DFT (LDA) gives neutral antisite arsenic on the phosphorus sublattice (site 1 of 2) in Al₃BP₂As₂ (R3m) (32-atom supercell, elemental reference states) (remark: doubtful: it includes the strain energy of another functional's geometry) an E_form of 0.35 eV.
r2SCAN+rVV10 gives neutral antisite ruthenium on the iron sublattice in Ta₂RuFe₃ (P6₃/mmc) (36-atom supercell, elemental reference states) (remark: doubtful: it includes the strain energy of another functional's geometry) an E_form of -0.25 eV.
DFT (r2SCAN) gives a neutral H interstitial in Cd4Hg2Se5Te (P3m1) (48-atom cell, from the pure elements) an E_form of 1.41 eV.
AM05 gives a neutral P-on-Cu antisite in Cu3PS4 (P-43m) (32-atom cell, from the pure elements) (remark: doubtful: it includes the strain energy of another functional's geometry) an E_form of 1.49 eV.
DFT (PBEsol) predicts that neutral interstitial arsenic in ordered In₀.₈Ga₀.₂As₀.₂Sb₀.₈ (R3m) (30-atom supercell, elemental reference states) has an E_form of 1.87 eV.
r2SCAN+D3(BJ) predicts that neutral antisite aluminum on the iridium sublattice in Ir₂Cu₃Al₅ (C2/m) (30-atom supercell, elemental reference states) has an E_form of 1.68 eV.
r2SCAN+rVV10 gives a neutral Mg-on-Mn antisite in Li2MgMnF6 (R3) (40-atom cell, from the pure elements) an E_form of -2.80 eV.
hybrid DFT (HSE06) gives neutral antisite indium on the aluminum sublattice in In₃AlN₃As (Pm) (32-atom supercell, elemental reference states) (remark: doubtful: it includes the strain energy of another functional's geometry) an E_form of 2.30 eV.
OFR2 gives a neutral vacant lithium site in LiH₂AsOF₆ (Imma) (44-atom supercell, elemental reference states) (remark: doubtful: it includes the strain energy of another functional's geometry) an E_form of 6.50 eV.
DFT (LDA) gives neutral antisite palladium on the selenium sublattice (site 3 of 3) in Ta₂PdSe₆ (C2/m) (27-atom supercell, elemental reference states) (remark: doubtful: it includes the strain energy of another functional's geometry) an E_form of 1.80 eV.
DFT (PBEsol) gives a neutral vacant copper site (next to 2 In and 6 Sn) in AuCuInSn₃ (P3m1) (36-atom supercell, elemental reference states) an E_form of 0.18 eV.
DFT (PBEsol) predicts that a neutral vacant yttrium site in YFe₂O₄ (C2/m) (28-atom supercell, elemental reference states) has an E_form of 7.52 eV.